## interstitial hydrogen close to the interface between pseudomorphic In0.5Ga0.5P and GaAs(001), 5.3 Å into the In0.5Ga0.5P layer from interface 1, coordination 1 P (q = +1) and 1 Ga (q = -1)
DFT-HSE06 results
remark: one site in one model; its depth differs with its charge
integrated spin density in charge state +1: 0.00 μ_B
d(H–P), shortest bond of the H atom, q = +1: 1.417 Å
IAO charge on the hydrogen atom (q = +1): -0.02 e

## gaseous Mo(EtCp)(CO)2, name: dicarbonyl(ethylcyclopentadienyl)molybdenum
r²SCAN-D4//ωB97X-D3(BJ) results
adiabatic EA: 1.63 eV

## gaseous Sc(NH2)(NEtMe), name: amido(ethylmethylamido)scandium
ωB97M-V//ωB97X-D3(BJ) results
remark: not checked against measurements
adiabatic EA: 0.60 eV

## bare Cu(111) surface, band of the symmetric Cu-O stretch of O bonded to three Cu (one mode per cell) at the reacting site after the step MoO2Cl2 → MoOCl2* + O*, 0.9 nm² supercell
DFT-PBEsol results
remark: not checked against measurements; the product may have lower forms
infrared intensity per cell for polarization perpendicular to the surface: 2.1 km/mol

## (111)-oriented BaTiO3/CaTiO3 perovskite superlattice, 3/1 stacking of cation planes, stress-free, space group P1, pseudocubic axes a ≤ b ≤ c, single domain, 0 K, fixed strain
DFT-PBEsol results
remark: the same calculation in r2SCAN+rVV10 missed its lab check; the cell is polar, so this may be a frozen ferroelectric's response
mean out-of-plane relative permittivity over a field sweep of ±1 MV cm⁻¹: 140
polarization change ΔP from a field of 1 MV/cm perpendicular to the layers, in the stiffer sense: 8.07 μC cm⁻²
stored energy density at 1 MV/cm applied perpendicular to the layers, stiffer field sense: 3.51 J/cm³
polarization response to 1 MV/cm along the superlattice normal, in the softer sense: 16.60 μC cm⁻²
electrostatic energy density at a field of 1 MV/cm normal to the layers (softer sense): 9.09 J/cm³

## AlN, W_Al, charge +2, spin 1/2, about Cs symmetry, nucleus: W with 4 N at 1.90 to 1.96 Å, part of the defect and with the most spin
DD-PBE0 on HSE06 geometries results
remark: transition-metal guests' couplings missed their lab check; much of the isotropic part may be the PAW potential's error; the PAW potential made test molecules' isotropic parts too large; the orbital term is left out, and may be large; the isotropic part lacks core polarization
A_iso(¹⁸³W): -153 MHz

## amorphous SiO2 with 4.1 OH per nm², band of the O-H stretch of hydrogen-bonded OH bonded to Si (one mode per cell) at the reacting site after the step O-H* + O-HfI3* → (O)2HfI2* + HI (earlier: HfI4 binds at O-H and loses I as HI), 1.5 nm² cell
DFT-PBEsol results
remark: not checked against measurements; one small patch, and a learned potential made the glass; the product may have lower forms
infrared intensity per cell for polarization perpendicular to the surface: 2.9 km/mol

## H interstitial near the amorphous HfO2/amorphous In2O3 interface, d = 2.1 Å from interface 1 into a-HfO2, bonding: 1 O (q = +1), 2 Hf + 1 In (q = -1)
DFT-HSE06 results
remark: one site in one model; its depth differs with its charge
integrated spin density in charge state -1: 0.00 μ_B
d(H–In), shortest bond of the H atom, q = -1: 1.932 Å
IAO charge on the hydrogen atom (q = -1): -0.26 e

## monoclinic O2Zr [P21/c], F_O–Y_Zr pair, most stable configuration of each charge state
HSEsol results
remark: not checked against measurements
Ω_rel at q = 0: 6.3 Å^3
slope of the defect formation energy versus biaxial strain in the (001) plane (tensile positive) for charge state 0: -96 meV/%
formation energy change per unit tensile strain under [100] uniaxial stress, defect charge 0: -41 meV/%

## Mo(N(CH3)2)4* → Mo(CH3NCH2)(N(CH3)2)3* + H* on Mo(321) with 5.4 CH3 nm⁻² preadsorbed, 1.67 nm² surface supercell
optB88-vdW//rev-vdW-DF2 results
remark: the same calculation in rev-vdW-DF2 missed its lab check on clean surfaces' barriers; the layer rearranges into a higher form than its reference, and a lower one may exist; the search may have missed a lower arrangement of the layer
energy barrier for the surface reaction from the adsorbed initial state: 0.72 eV
TS energy vs. gas-phase reactant: -1.51 eV
TS energy shift, covered minus clean surface, gas-referenced: 2.23 eV

## a single Na adatom on monolayer 1T-HfS2
r²SCAN+rVV10 results
remark: may depend on the cell and k-mesh
nearest-neighbour distance to S at the preferred adsorption site: 2.74 Å
height above the topmost atom of the clean surface at the most stable adsorption site: 1.76 Å
Bader charge in the most favourable adsorption site: 0.91 e
magnitude of the Hirshfeld atomic spin population N↑ − N↓ of the adatom at the minimum-energy site: 0.00 μ_B

## Co(iPr-dad)2 adsorbed on Si-terminated CoSi2(111) precovered with 6.1 Co per nm², 1.49 nm² cell, iPr-dad: 1,4-diisopropyl-1,4-diazabutadiene
r²SCAN+rVV10//rev-vdW-DF2 results
remark: the same calculation in rev-vdW-DF2 missed its lab check on clean surfaces; may include the slab's own magnetism; it binds differently on the clean surface
E_ads − E_ads(clean surface), positive if weaker: -1.80 eV